clean ruthenium (0001) surface, reaction Ru(acac)2(CO)2 → C12H13O6Ru* + H* (by C-H scission; Ru(acac)2(CO)2 = bis(acetylacetonato)dicarbonylruthenium), 1.57 nm² surface unit cell by r2SCAN+rVV10 -> q_Bader of the reacting Ru atom at the transition state 0.05 e, q_Bader of the reacting C atom at the transition state -0.10 e, q_Bader of the reacting H atom at the transition state -0.02 e